Calculated properties

4H-SiC, substitutional Fe on the Si site, 4H polytype, charge 0, spin 2, on the hexagonal site of Si, about Cs symmetry, nucleus: Si with 4 C at 1.88 to 1.90 Å, 3.07 Å from the atom with the most spin, mean of 2 alike | HSE06 (remark: the isotropic part lacks core polarization) | isotropic part of the ²⁹Si hyperfine tensor: -8.22 MHz | axial spin-dipolar term b of the ²⁹Si A-tensor (A∥ = a_iso + 2b): -0.36 MHz
the reaction AlH3(N(CH3)3)* → AlH2(N(CH3)3)* + H* on Al-terminated θ-CuAl2(001) precovered with 2.2 dmap per nm², 1.83 nm² cell, dmap: 1-dimethylamino-2-propoxide | r2SCAN+rVV10//rev-vdW-DF2 (remark: the same calculation in rev-vdW-DF2 missed its lab check on clean surfaces' barriers; the saddle has no imaginary mode on a rigid slab; the surface itself rearranges; the clean surface's cell may differ in width) | ΔE_a,app (covered − clean), with gas-phase reference states: 0.81 eV
the reaction Si3H8* → SiH3SiH2SiH2* + H* on Co/Si-terminated CoSi(100) | rev-vdW-DF2 (remark: not checked against measurements; an adsorbate has partly split) | reaction energy for separately adsorbed reactants and products: -0.32 eV
shorted FeCAP made of (001)-oriented Pca21 Hf0.5Zr0.5O2 and Mo(110) electrodes, 8 cation planes thick, ordered alloy, bcc Mo strained to fit the film, single domain, polarization counted from cubic fluorite, with Si in place of all the outermost cations at its top interface, at the bottom electrode | RPBE on r2SCAN+rVV10 geometries (remark: the same calculation in r2SCAN+rVV10 missed its lab check; an interface reacted; includes any change in the interface's bonding) | ferroelectric modulation of the electron barrier height (polarisation away from minus towards the electrode): 0.05 eV
intermediate in the aqueous cleavage of the Ge-N bond of Ge(OH)3-NH2 (a cluster model of the oxidised surface of a nitride of Ge) by water, 3 further explicit waters, in pure water, associative path; at this point: adduct | B3LYP-D4/C-PCM | internuclear distance of the scissile Ge–N bond to the leaving group: 2.060 Å
gas-phase electron-impact dissociative ionization e + ReH3 → ReH2⁺ + H + 2e | B2GP-PLYP-D3(BJ)//ωB97X-D3(BJ) (remark: not checked against measurements; a ground state's spin is unsure) | thermodynamic threshold (T = 0 K): 10.08 eV
bare a-InGaZnO4 surface, Si atom (bonded to 3 Cl and Si) of intact adsorbed Si2Cl6, θ = 0.86 nm⁻² | r2SCAN+rVV10 (remark: one small patch, and a learned potential made the glass; at best metastable, as a reacted form is lower) | min. Si-Cl bond distance: 2.04 Å | largest bond length d(Si–Cl): 2.19 Å | Si-Si bond distance: 2.48 Å | Δz above the uppermost heavy atom of the adsorbate-free surface: 1.5 Å
gas-phase reaction SiCl2(NMe2)2 → SiCl(NMe2)2 + Cl | ωB97M(2)//PBE0-D3(BJ) | bond dissociation enthalpy at 298 K: 482.7 kJ/mol
clean (001) surface of C54-type TiSi2, reaction [C5H4N]* + Hf(NMe2)4 → NMe2* + [C5H4N]Hf(NMe2)3* (Hf(NMe2)4 = tetrakis(dimethylamido)hafnium) at a full inhibitor layer of pyridine (bound by pyridine → C5H4N* + H*; 3.8 per nm²), supercell area 1.57 nm², p_gas = 10 Pa | transition-state theory on r2SCAN+rVV10 (remark: not checked against measurements; from a constrained structure, not a true saddle; the slab has a lower form; with estimated vibrations) | log10(A / s⁻¹) for the reaction from the adsorbed state at 250 °C: 8.1 | log10[k(250 °C)/s⁻¹] for the adsorbed precursor state reacting: -25.4
the reaction CH2CO* + O* → CHCO* + OH* on Mo(110) | rev-vdW-DF2 (remark: this method missed its lab check) | barrier height from the separately adsorbed reactants: 1.46 eV
amorphous Al2O3 on amorphous SiO2, Al atom (bonded to 4 O at 1.74 to 1.82 Å; 2.5 Å from the defect's centre; 0.1 Å into the amorphous Al2O3 from the interface) at interstitial H (charge +1; 1.9 Å into the amorphous SiO2 from the interface) in a stack | HSE06 ΔSCF (remark: atoms' shifts narrowly missed their lab check; one small model of the interface; the frozen core made Al's shifts 12% off in test molecules) | Al 2p BE shift (reference: mean peak position inside the amorphous Al2O3, defect absent): 1.78 eV
aqueous conversion of [NbO(O2)(OH)3(H2O)]²⁻ (distorted pentagonal bipyramidal, singlet, ligand bound by 2 O) to [Nb(O2)(OH)5]²⁻ (pentagonal bipyramidal, singlet, ligand bound by 2 O), balanced by liquid water; ligand, in any protonation state: peroxide | ωB97M-V/SMD//B3LYP-D4 with no outer waters (remark: not checked against measurements) | ΔG° at 25 °C: 3.6 kJ/mol
amorphous SiBCN with 8 at.% H (Si28B24N54C8H10 model), reaction Si-N + NH3 → Si-NH2 + H-N of one molecule with one Si-N bond, at one 1.74 Å bond picked as typical, with the attacked Si bonded to 4 N, and the leaving N to 1 B and 2 Si at angles of 116° and 121° to the bond, at the transition state | r2SCAN+rVV10 (remark: the glass is a bond-switching model; other bonds change too; the attacked bond doesn't fully break) | QTAIM charge of the attacked Si center: 3.11 e | partial charge (Bader) on the leaving N: -2.13 e | q_Bader(N of the molecule): -1.49 e | atoms-in-molecules (AIM) net charge of the transferred hydrogen: 0.49 e
alpha-Al2O3 (space group R-3c), vacancy-F pair (V_O–F_O), charge 0, spin 1/2, about C1 symmetry, nucleus: O with 4 Al at 1.85 to 2.01 Å, 3.06 Å from the atom with the most spin | HSE06 | ¹⁷O A_iso: -38.4 MHz | ¹⁷O dipolar hyperfine coupling T (A∥ = a_iso + 2T): -5.20 MHz | ¹⁷O quadrupole coupling constant: 2.53 MHz | electric field gradient asymmetry parameter: 0.47 | net unpaired spin inside the atomic Voronoi polyhedron: 0.042 electrons | local s-channel spin population (PAW-sphere projection): 0.004 electrons
α-cristobalite SiO2(101) with 4.9 single silanols per nm², etch step (*O)3SiF + FNO(g) → (*O)2SiF2 + *ONO (FNO breaking the Si-O back bond), 1.63 nm² cell | transition-state theory on rev-vdW-DF2//r2SCAN+rVV10 (remark: r2SCAN+rVV10 missed its lab check on barriers; a lower path may exist) | lg(r/s⁻¹) per free surface site at 25 °C, starting from the gas at a pressure of 1 Torr: -7.2 | lg(r/s⁻¹) per free surface site at 250 °C, starting from the gas at a pressure of 1 Torr: -3.8 | lg(r/s⁻¹) per free surface site at 600 °C, starting from the gas at a pressure of 1 Torr: -1.8 | log10 of the rate coefficient in s⁻¹ for crossing the activation barrier from the adsorbed state, 25 °C: -3.3 | log10 of the rate coefficient in s⁻¹ for crossing the activation barrier from the adsorbed state, 250 °C: 2.9 | log10 of the rate coefficient in s⁻¹ for crossing the activation barrier from the adsorbed state, 600 °C: 6.2
reaction InHFCl(g) + e⁻ → InHF(g) + Cl⁻(g) | B2GP-PLYP-D3(BJ)//ωB97X-D3(BJ) (remark: not checked against measurements) | thermodynamic threshold (T = 0 K): 0.34 eV
defect complex of an oxygen vacancy and an added fluorine atom near the a-HfO2/a-InGa3Zn2O8 heterointerface, a-HfO2 side of interface 1, d = 2.0 Å | HSE06 (remark: one site in one model) | net spin moment, q = +1: 0.00 μB | shortest bond distance from the F atom, to a neighbouring Hf, charge state +1: 2.236 Å | q_IAO(F), charge state +1: -0.51 e
β-Si3N4 (space group P63/m), Ge on N's site, on the N site with 3 Si neighbours at a mean 1.73 Å, net spin 0 μB at charge +1 and 1 μB at charge 0 | DD-r2SCAN (remark: one charge is never the lowest (negative U); such values missed their lab check) | emission linewidth at 0 K for electron capture by the +1 charge state: 0.58 eV | emission linewidth at 0 K for hole capture by the 0 charge state: 0.44 eV
strained Si(001)-2x1:H (−1.5% in-plane, negative for compression), neutral As atom on Si's site, 2.29 nm² supercell | RPBE//r2SCAN+rVV10 (remark: r2SCAN+rVV10 missed its lab check) | layer-9-to-layer-6 segregation energy, negative values favour segregation: 0.01 eV | segregation energy from the ninth atomic layer to the top atomic layer, with that site's H gone to the gas as ½ H2 (negative if favourable): -0.97 eV
O-vacancy defect near the Hf0.5Zr0.5O2(100) (orthorhombic)/SiO2 (amorphous) interface, 1.8 Å into the amorphous SiO2 from interface 1, total charge 0, reaction: Si-Si + H2 → Si-H + H-Si | r2SCAN (remark: one path at one site in one model; the products have a lower arrangement; not checked against measurements) | energy of the reaction-path end point relative to the neutral site and H2 at infinite separation: 0.48 eV
OH adsorbed on bare hexagonal La2O3(0001), coverage 0.83 per nm², intact | r2SCAN+rVV10 | minimum O-La distance between adsorbate O and surface La: 2.44 Å | largest change in O-H bond length on adsorption: -0.011 Å
amorphous indium-gallium oxide (2:1 In:Ga), In atom (neighbours O at 2.15, 2.21, 2.24, 2.34, 2.35 and 2.57 Å; H at 1.81 Å; nearest metal In at 2.89 Å; 1.81 Å from the defect) at interstitial H (charge -1; as H on metal; nearest metals In at 1.8 Å, In at 2.2 Å, In at 2.5 Å, In at 3.0 Å and In at 3.2 Å) | LAK on r2SCAN geometries (remark: such values missed their lab check, which had only other elements; a learned potential made the glass; usually not the lowest form at this charge; includes a lasting rearrangement of the glass) | indium-115 quadrupolar coupling C_Q: -256 MHz | quadrupolar asymmetry parameter η_Q: 0.74
adsorbate-free Ru (0001) facet, C atom (in CH3; bonded to 3 H, and to 3 Ru of the surface) of the adsorbed product of the step InMe3 → InMe2* + Me*, θ = 0.99 nm⁻² | PBEsol ΔSCF on r2SCAN+rVV10 geometries (remark: not checked against measurements; the product may have lower forms) | C 1s core-level shift relative to C bonded to 3 H and In in gas-phase InMe3, with the work function of the adsorbate-free surface added: -0.07 eV
ZrCl2(OH)2⁻(g) → ZrCl(OH)2⁻(g) + Cl(g) | ωB97M-V//ωB97X-D3(BJ) (remark: not checked against measurements) | energy of dissociation at 0 K: 4.97 eV
GeTe (space group R3m), polar rhombohedral structure, in tension along [0001], other stresses relaxed | r2SCAN | true stress σ at a tensile strain of 1%: 0.24 GPa | true stress σ at a tensile strain of 2.5%: 0.52 GPa | true stress σ at a tensile strain of 5%: 0.88 GPa | true stress σ at a tensile strain of 6.2%: 1.01 GPa | true stress σ at a tensile strain of 6.9%: 1.05 GPa | true stress σ at a tensile strain of 7.5%: 1.07 GPa
polar orthorhombic (Pca21) ZrO2 with Sc on 3.12% of the cation sites and F on 1.56% of the anion sites, fully relaxed, single Zr31ScO63F SQS | HSE06 (remark: not checked against measurements) | a: 5.267 Å | cell parameter b: 5.056 Å | c: 5.085 Å
t-ZrO2:Ba (P42/nmc) with 3.12% Ba on the cation sublattice and 1.56% charge-compensating V_O on the O sublattice, ε_xx = ε_yy = +3% referred to the polar phase's (111) plane, this phase's own lowest-energy orientation, one SQS realization, Zr31BaO63 | r2SCAN+rVV10 (remark: not checked against measurements; the tetragonal cell is distorted, and is tetragonal only on average) | shortest lattice parameter of the pseudocubic cell: 5.146 Å | second-longest pseudocubic lattice parameter: 5.198 Å | largest of the three pseudocubic cell lengths: 5.257 Å
(111) surface of silicon with every outermost atom terminated by a single hydrogen atom, etch step (*Si)SiHCl2 + HCl(g) → *SiH + SiHCl3(g) (HCl breaking the last Si-Si back bond), cell area 1.15 nm² | r2SCAN+rVV10 | d(Si–H) of the new bond in the product: 1.50 Å
gas-phase dissociation SiH2(NHtBu) → SiH(NHtBu) + H | r2SCAN-D4//ωB97X-D3(BJ) (remark: not checked against measurements) | 0 K bond dissociation energy: 2.35 eV
adsorbed layer of I atoms on Si-terminated Mo5Si3(110), supercell area of 1.01 nm² | rev-vdW-DF2 | work function at a coverage of 7.0 per nm²: 4.91 eV | mean Bader charge per adsorbate at 7.0 per nm²: -0.31 e | work function at a coverage of 8.0 per nm²: 4.89 eV | mean Bader charge per adsorbate at 8.0 per nm²: -0.30 e | work function at a coverage of 9.0 per nm²: 5.22 eV | mean Bader charge per adsorbate at 9.0 per nm²: -0.26 e
HfO2 (space group P42/nmc), Pb on Hf's site | DD-RSH-CAM (remark: this charge state isn't settled) | shortest Pb–O bond length, q = -3: 2.41 Å | displacement of Pb from the lattice site in charge state -3: 0.05 Å
wurtzite ZnO with Mg on 75% of the cation sites, stress-free, one quasi-random Mg36Zn12O48 cell | LDA (remark: not checked against measurements) | √(C_33^D/ρ): 7.42 km/s